Calculated properties

A tin-for-gallium substitution (Sn_Ga) in Hf4FeGa (space group P4/mcc, tetragonal) (1 in 4) was studied in HSE06, where its substitution energy equals 0.09 eV.
A ruthenium-for-cobalt substitution (Ru_Co) in FeCoNiAl (space group F-43m, cubic) (1 in 8) was studied in HSE06 (remark: doubtful: it includes the strain energy of another functional's geometry), where its substitution energy equals -0.26 eV.